crystal & space group & system & method & remark & result \\
\hline
dissociative electron attachment to gas-phase ZrO2 yielding O⁻ and ZrO & - & - & r2SCAN-D4//ωB97X-D3(BJ) & not checked against measurements; a ground state's spin is unsure & reaction threshold energy from thermochemistry at 0 K 5.14 eV \\
InGaZnO4 (amorphous) & - & O atom (neighbours Ga at 1.78 Å (which has 4 O), In at 2.07 Å (6 O), In at 2.36 Å (6 O); 2.98 Å from the defect) at an O vacancy holding two H (charge 0; as two H on metals; the missing O was bonded to 2 In and 1 Zn; nearest metals In at 2.0 Å, In at 2.4 Å, Zn at 3.2 Å, Ga at 3.3 Å and Ga at 3.6 Å) & r2SCAN ΔSCF & not checked against measurements; a learned potential made the glass & ΔEB(O 1s) with respect to the pristine-film O average -0.43 eV \\
sinoite (Si2ON2) & - & nickel on the silicon site & DD-RSH-CAM & - & shortest Ni–O bond length, q = -1 1.77 Å; off-centre displacement of the Ni atom at charge -1 0.08 Å; shortest Ni–O bond length, q = -2 1.87 Å; off-centre displacement of the Ni atom at charge -2 0.19 Å \\
(Y, Sb) co-doped anatase TiO2 (1 Y_Ti + 1 Sb_Ti in 8 f.u.) & - & space group P1, fully optimized lattice, most stable atomic arrangement found, axes referred to ideal anatase with a ≤ b & PBEsol on r2SCAN+rVV10 geometries & this method missed its lab check & optical relative permittivity parallel to a 5.71; optical dielectric constant along the b axis 5.80; optical-frequency dielectric constant for E ∥ c 5.29 \\
neutral He atom interacting with a neutral Sb atom in vacuum & - & energies in the center-of-mass system, collision at zero impact parameter, lowest state found & scalar-relativistic MP2 & not checked against measurements & turning-point distance for a collision energy of 1 eV 2.138 Å; turning-point distance for a collision energy of 3 eV 1.652 Å; turning-point distance for a collision energy of 10 eV 1.213 Å; turning-point distance for a collision energy of 30 eV 0.948 Å; turning-point distance for a collision energy of 100 eV 0.681 Å; turning-point distance for a collision energy of 300 eV 0.461 Å \\
cubic Si & Fd-3m, no. 227 & interstitial carbon atom at a 90° Shockley partial dislocation, Burgers vector 1/6⟨112⟩, line along ⟨110⟩, glide plane (111), core structure: glide set, with the double-period reconstruction, one defect per 15.4 Å of line & DFT (r2SCAN) & this method missed its lab check & binding energy to the dislocation (positive = attractive) at a Fermi level 0.07 eV above the VBM 1.81 eV; binding energy to the dislocation (positive = attractive) at a Fermi level 0.59 eV above the VBM 1.86 eV \\
the gas-phase dissociation Zn(GeH3)Cl → Zn(GeH3) + Cl & - & - & B2GP-PLYP-D3(BJ)//ωB97X-D3(BJ) & not checked against measurements & bond dissociation energy D_0 4.48 eV \\
cubic MgO & Fm-3m, no. 225 & pure shear stress on the (111) plane in the [11-2] direction & DFT (r2SCAN) & past the first instability in r2SCAN & elastic strain energy per atom at a shear strain of 42% 493.4 meV/atom; elastic strain energy per atom at a shear strain of 45.5% 553.2 meV/atom; elastic strain energy per atom at a shear strain of 49% 612.2 meV/atom \\
unsupported (001) nanosheet of 5 cation layers taken from the Pbcn polymorph of GeO2 (isostructural with α-PbO2) & - & indices in the a, b, c = 4.3, 5.3, 4.8 Å setting, adsorbate-free & r2SCAN+rVV10 & not checked against measurements; the k-mesh can miss a band edge & ionisation energy I (mean of top and bottom faces) 9.14 eV; average electron affinity (EA) of the top and bottom surfaces 5.79 eV; calculated energy band gap (counting any surface states) 3.35 eV \\
pristine RuAl (110) facet & - & C atom (bonded to 3 H and N; one of 6 alike) of intact adsorbed Sn(NMe2)4, θ = 1.00 nm⁻² & RPBE ΔSCF on r2SCAN+rVV10 geometries & not checked against measurements; partly dissociated, with a bond stretched by over 18%; at best metastable, as a reacted form is lower & C 1s core-electron binding energy shift (ΔCEBE) relative to C attached to 3 H and one N in gaseous TDMASn, corrected by adding the work function of the surface without adsorbates -1.23 eV \\
gaseous CoCl2(NMe3) & - & name: dichloro(trimethylamine)cobalt & PBE0-D3(BJ)//ωB97X-D3(BJ) & not checked against measurements & vertical ionization energy 8.93 eV; EA_v 1.11 eV; adiabatic electron affinity EA_ad 1.30 eV; anion vertical detachment energy 1.61 eV \\
formation of Ir(CH3CH(CH2)CH3)F5* and Al(CH3CH(CH2)CH3)2F* from IrF5* and Al(CH3CH(CH2)CH3)3F* on the Al/Ir-terminated IrAl(110) slab & - & - & rev-vdW-DF2 & this method missed its lab check; a bond is so stretched that an adsorbate may be little more than its pieces; the path may rise further; the barrier may be far too high, as the path may not begin at the reactant's lowest pose; the path may not begin at the reactant's pose; only an estimate, as no saddle converged & transition-state energy relative to the separately adsorbed reactants 3.20 eV \\